Q: What does optB88-vdW give for rhombohedral K₄CdAs₂ in #166 (under 6 GPa pressure) (remark: doubtful)?
A: The harmonic mean of the directional hole effective masses is 2.050 m0.

Q: What does rSCAN give for Cs2K2ZnBi2 in R-3m (remark: doubtful: it includes the strain energy of another functional's geometry)?
A: The formation enthalpy is -0.45 eV atom⁻¹.

Task: estimate the SevenNet-0 (machine-learned potential) result for rhombohedral Mo₂CGe in #160 (remark: without LO-TO splitting).
Answer: highest-frequency Γ mode without LO–TO splitting 571 cm⁻¹

Task: estimate the MACE-MPA-0 (machine-learned potential) result for HfCo2Ga in Fm-3m (-2% uniaxial strain along [111]) (remark: without LO-TO splitting).
Answer: highest-frequency Γ mode without LO–TO splitting 222 cm⁻¹